Computed values

formula; symmetry; case; functional; result
tetragonal LaV2Si2C; P4/mmm, tetragonal; neutral Vac_V, 24-atom cell; DFT-PBEsol; "density of states within about 0.4 eV of the Fermi energy 0.643 states/eV per atom; spin polarization around the Fermi energy -1.70 %; total magnetization of the cell 0.696 μ_B; largest single-site spin moment (m_max) 0.350 μ_B"
hexagonal Zr2BTe; P6_3/mmc, hexagonal; -; DFT-HSE06; density of states within about 0.4 eV of the Fermi energy 0.359 states/eV per atom
L12 Pt3Sn; Pm-3m; Au substituting for Sn, 1 in 8; DFT-PBEsol; density of states within about 0.4 eV of the Fermi energy 0.503 states/eV per atom
PdPt2Sb2; R-3m; Ga substituting for Sb, 1 in 14; HISS; density of states within about 0.4 eV of the Fermi energy 0.288 states/eV per atom
trigonal Co3Ni3Cu4; P3m1, trigonal; -; BEEF-vdW; "density of states within about 0.4 eV of the Fermi energy 0.832 states/eV per atom; spin polarization around the Fermi energy -49.68 %; largest single-site spin moment (m_max) 1.731 μ_B"
tetragonal Pt9InSn2; P4/mmm, tetragonal; neutral Pt_Sn, 24-atom cell; r2SCAN+D3(BJ)-ATM; density of states within about 0.4 eV of the Fermi energy 0.760 states/eV per atom
Pd3NiSi4; Pm; neutral Ni-on-Pd antisite (site 3 of 3), 32-atom cell; rev-vdW-DF2; density of states within about 0.4 eV of the Fermi energy 0.306 states/eV per atom
L12 TiRh3; -; Cu_Rh, 16.7% Cu; DFT-HSE06; density of states within about 0.4 eV of the Fermi energy 0.558 states/eV per atom
tetragonal Hf3Si2; P4/mbm, tetragonal; As_Si, 1 in 12; DFT-r2SCAN; density of states within about 0.4 eV of the Fermi energy 0.598 states/eV per atom
anti-CdI2-type tantalum hemicarbide; -; Cl_C, 11.1% Cl; DFT (LDA); density of states within about 0.4 eV of the Fermi energy 0.374 states/eV per atom
rhombohedral Y8CTe3S3; R-3m, rhombohedral; neutral H_i, 30-atom cell; HSE12s; density of states within about 0.4 eV of the Fermi energy 0.343 states/eV per atom
orthorhombic FePtPdNi5; Amm2, orthorhombic; Au_Pt, 1 in 4; optPBE-vdW; "density of states within about 0.4 eV of the Fermi energy 1.194 states/eV per atom; total magnetization of the cell 25.32 μ_B; largest single-site spin moment (m_max) 2.906 μ_B"
monoclinic La6AuGa; C2/m, monoclinic; -; MS1; density of states within about 0.4 eV of the Fermi energy 0.974 states/eV per atom
tetragonal HfTiZr4Ga4; P4/m, tetragonal; -; DFT-r2SCAN; "density of states within about 0.4 eV of the Fermi energy 0.681 states/eV per atom; spin polarization around the Fermi energy -5.60 %; GH 77.17 GPa; Young's modulus (Voigt–Reuss–Hill average) 190.8 GPa; largest single-site spin moment (m_max) 1.311 μ_B; Voigt-Reuss-Hill Poisson ratio ν_VRH 0.237"
tetragonal La2Pt3AgSn4; P-4m2, tetragonal; Bi_Sn (site 2 of 3), 1 in 16; HISS; density of states within about 0.4 eV of the Fermi energy 0.341 states/eV per atom
monoclinic ordered CuSe0.5S0.5; P2_1, monoclinic; -; WC; density of states within about 0.4 eV of the Fermi energy 0.203 states/eV per atom